First-principles data

When SrCaIr2O6 [Amm2] is calculated with LAK, the magnetic moment per atom is 0.2 Bohr magnetons per atom.
When a (100) film of ThNi (about 14 Å thick, with Hf for the outermost Th) is calculated with LDA, the average DOS within approximately ±0.2 eV of the Fermi level is 1.026 states/eV per atom.
We ran r²SCAN on the (11-20) surface of TaNbC [P3m1] (4.7 Å film) and found that its vacuum work function is 3.5 eV.
When CuZnS2 [P3m1] ((0001) biaxial strain, ε_∥ = +2%) is calculated with PBEsol, the lattice parameter along the a axis is 3.741 Å and the unit-cell parameter c is 6.088 Å.
When the RuNi (10-10) surface [R-3m] (t_film = 3.7 Å) is calculated with PBEsol, the vacuum work function is 4.8 eV.
We ran PBEsol on the wurtzite MgTe (11-20) surface (t_film = 11.4 Å) and found that its nearest-neighbor distance averaged over all atoms is 2.748 Å, its extent of the slab's atomic coordinates along the surface normal is 9.487 Å and its separation of the closest pair of atoms is 2.711 Å.
When the In2GaAlP4 (0 1 0) surface [Cm] (t_film = 4.0 Å) is calculated with MACE-MPA-0 (machine-learned potential), the specific surface energy is 0.5 J/m^2.
We ran PBEsol on SnGeSeS3 [P1] (remark: doubtful) and found that its orientationally averaged effective hole mass (harmonic average) is 0.507 m₀.